First-principles data

With HSE06@PBE, we obtain for 4H-ZnS (P63mc) a theoretical smallest direct gap of 3.197 eV. Experimentally, ZnS (P63mc) has a band gap of 3.85 eV (4H).